DFT results

CsAgF3 (Cmmm), neutral Cs vacancy, 30-atom cell, from the pure elements; optPBE-vdW (remark: doubtful: it includes the strain energy of another functional's geometry); formation energy 5.42 eV
GaO$_{2}$Tl (#46), neutral argon interstitial, 32-atom cell, from the pure elements; LDA (remark: doubtful: it includes the strain energy of another functional's geometry); formation energy 2.83 eV